First-principles data

| Crystal | Space group | System | Method | Cr solution energy E_sol [eV] | Solution energy of Cr at the solubility limit [eV] | Cr solute misfit volume ΔV [Å³] |
|---|---|---|---|---|---|---|
| tau-Co21Al2B6 | - | Cr at infinite dilution | r2SCAN | 0.04 | 0.32 | -0.6 |
| ScZr3N | Pm-3m, No. 221 | Cr at infinite dilution | r2SCAN | 0.38 | 0.38 | -5.3 |
| Nb4GaC2 | Cmcm, No. 63 | Cr at infinite dilution | r2SCAN | 0.78 | 0.78 | -4.3 |
| TaNb2W2 | Cmcm, No. 63 | Cr at infinite dilution | r2SCAN | 0.33 | 0.33 | -1.4 |